Calculated properties

skutterudite CeRu₄P₁₂
functional: DFT (r2SCAN)
gap slope with pressure: 7.3 meV/GPa
calculated gap slope with log volume: -1.27 eV
log moment slope with log volume: 1.87
hydrostatic bulk modulus: 174 GPa